LDA against the same mixture gives Rb2NiMnBr6 (Fm-3m) (compare: mixture) an E(compound) − E(competing-phase mixture) in DFT-LDA of -9 meV per atom.
LDA against the same mixture predicts that Tl2Hg3Se4 (C2/c) (compare: mixture) has an E(compound) − E(competing-phase mixture) in DFT-LDA of -12 meV per atom.
LDA against the same mixture predicts that MgTa3H5 (Cm) (compare: mixture) has an E(compound) − E(competing-phase mixture) in DFT-LDA of -9 meV per atom.
LDA against the same mixture predicts that ordered Cs0.2Rb0.8F (C2/m) (compare: mixture) has an E(compound) − E(competing-phase mixture) in DFT-LDA of 48 meV per atom.
LDA against the same mixture gives L21 MgNi2Sb (compare: mixture) an E(compound) − E(competing-phase mixture) in DFT-LDA of 68 meV per atom.
LDA against the same mixture predicts that Li4CoO4 (Cmcm) (compare: mixture) has an E(compound) − E(competing-phase mixture) in DFT-LDA of 161 meV per atom.
LDA against the same mixture predicts that SmAg4In (F-43m) (compare: mixture) has an E(compound) − E(competing-phase mixture) in DFT-LDA of -5 meV per atom.
LDA against the same mixture gives Co4ZnAl3 (Im-3m) (compare: mixture) an E(compound) − E(competing-phase mixture) in DFT-LDA of -3 meV per atom.